Q: What does r²SCAN+SOC give for PbTiO3 (P21/m) (+3% biaxial strain in the (100) plane)?
A: The total energy per atom referenced to zero strain is 8.504 meV/atom and the average of the two in-plane principal stresses (tension taken as positive) is 2.910 GPa.